First-principles data

We ran r2SCAN+rVV10 on 4H-SiC(0001), with one H on each top Si atom, after adsorbing 1.0 HCl per nm² (surface area of 0.98 nm² per cell) (remark: a rebuilt layer, which a real surface needn't reach; from a provisional projection; on the hexagonally stacked one of this polytype's two terraces) and found that its arithmetic mean of the H-Si ICOHP over added H atoms bonded to 1 Si is -6.72 eV and its average H–Si ICOBI of added H atoms coordinated to 1 Si is 0.81.